Computed values

When the initial uptake of (1-ethyl-1,4-cyclohexadiene)(ethylbenzene)ruthenium after the inhibitor acetic acid (100 Pa; a layer with a one-molecule gap in each cell wherever it stays, which leaves SiOCH with none) on bare Ru(0001) versus methylated amorphous SiO2 (SiOCH model) with 2.8 Si-CH3 per nm² and 1.4 OH per nm² (p_precursor = 10 Pa) is calculated with transition-state theory on optB88-vdW//r²SCAN+rVV10 (no better than guessing on published processes) (remark: r2SCAN+rVV10 missed its lab check on sticking probabilities; first steps on ideal surfaces, not a film's selectivity; one patch of a glass that a learned potential made; the limits are for a further step that takes 1 s or no time; the slab may have a lower form; this approach missed its lab check on selectivity; uptake on Ru(0001) is rough; uptake on SiOCH may be too low), the lower bound on log10(r_uptake on Ru(0001) / r_uptake on SiOCH) at 150 °C is -18.6, the lower bound on log10(r_uptake on Ru(0001) / r_uptake on SiOCH) at 250 °C is -14.5, the lower bound on log10(r_uptake on Ru(0001) / r_uptake on SiOCH) at 350 °C is -11.8, the upper end of the range of log10(rate on Ru(0001) / rate on SiOCH) for uptake at 150 °C is -16.6, the upper end of the range of log10(rate on Ru(0001) / rate on SiOCH) for uptake at 250 °C is -10.4 and the upper end of the range of log10(rate on Ru(0001) / rate on SiOCH) for uptake at 350 °C is -7.0.